| crystal | case | theory | remark | core-level C 1s binding energy (from the vacuum level of the adsorbate-free surface, calibrated to one measured line) [eV] |
|---|---|---|---|---|
| amorphous SiO$_2$ with 4.1 OH groups/nm² | C atom (in a molecule with no bond to the surface; bonded to 2 H, O and C; C-O 1.43 Å, C-C 1.51 Å; one of 2 alike) of intact adsorbed (3-aminopropyl)triethoxysilane, coverage 0.69 per nm² | PBEsol ΔSCF on r2SCAN+rVV10 geometries | its lab check passed, but had no case like this; one small patch, and a learned potential made the glass; the surface is metastable, as it has a lower form | 292.42 |